{"formula": "V_O–N complex near the a-HfO2/1L-WS2 interface", "case": "1.1 Å into the amorphous HfO2 from interface 1", "xc": "TASK", "remark": "one site in one model; the same calculation in HSE06 missed its lab check", "E(+1/-1) − E_v, 1L-WS2 [eV]": 1.59}